Computed values

crystal & space group & system & theory & V/N [A^3/atom] \\
\hline
trigonal MoW2NbS8 & P3m1, No. 156 & -1.2% uniaxial strain along [1-100] & rVV10 & 19 \\